r2SCAN+rVV10 gives a surface O atom (bonded to H and 2 Al, and to Ru of the adsorbate; donating 2 H bonds to O; level with the adsorbate-free surface's top heavy atom; one of 2 alike) beside the adsorbed product of the step O-H* + Ru(EtCp)2 → O-Ru(EtCp)* + EtCpH on hydroxylated α-Al2O3(0001) (15.3 bridging OH/nm²) (adsorbate coverage of 0.73 per nm²) (remark: the product may have lower forms) a d(O–H) of 0.98 angstrom, a shortest O–Al bond of 1.85 angstrom, a maximum O–Al bond length of 1.98 angstrom, a distance from surface O to the bonded Ru atom of the adsorbate of 2.25 angstrom and a shortest donated H···O hydrogen-bond length of 2.03 angstrom.
r2SCAN+rVV10 predicts that a surface O atom (bonded to H and Si, and to Hf of the adsorbate; donating an H bond to Cl; 0.2 Å above the adsorbate-free surface's top heavy atom) beside the adsorbed product of the step Ta-O-H* + HfCl4 → Ta-O-HfCl3* + HCl (earlier: TaCl5 binds at O-H and loses Cl as HCl, then H2O replaces the grafted group's Cl with OH, releasing HCl (four times)) on α-cristobalite SiO2(101) with 4.9 single silanols per nm² (coverage 0.61 per nm²) (remark: the product may have lower forms) has a d(O–H) of 0.97 angstrom, a d(O–Si) of 1.66 angstrom, a distance from surface O to the bonded Hf atom of the adsorbate of 2.61 angstrom and a H···acceptor distance of the hydrogen bond donated to Cl of 2.37 angstrom.
r2SCAN+rVV10 gives a surface O atom (bonded to 2 H and Zn; donating an H bond to Cl, donating an H bond to O; 0.2 Å below the adsorbate-free surface's top heavy atom) beside reacted HCl (split into Cl (on In) and H (on O)) on amorphous InGaZnO4 with 6.9 OH groups/nm² (adsorbate coverage of 0.86 per nm²) (remark: one small patch, and a learned potential made the glass; the surface is metastable, as it has a lower form; other products may be lower) a d(O–H) of 0.98 angstrom, a d(O–Zn) of 2.20 angstrom, a H···acceptor distance of the hydrogen bond donated to O of 1.73 angstrom and a H···acceptor distance of the hydrogen bond donated to Cl of 2.07 angstrom.
r2SCAN+rVV10 predicts that a surface O atom (bonded to H and Hf, and to Zn of the adsorbate; accepting an H bond from O; level with the adsorbate-free surface's top heavy atom) beside intact adsorbed ZnEt2 on hydroxylated monoclinic HfO2(-111) surface (2.3 terminal OH/nm², 2.3 bridging OH/nm²) (adsorbate coverage of 0.76 per nm²) has a d(O–H) of 0.96 angstrom, a d(O–Hf) of 2.09 angstrom, a distance from surface O to the bonded Zn atom of the adsorbate of 2.14 angstrom and a H···A hydrogen-bond length (accepted from O) of 2.18 angstrom.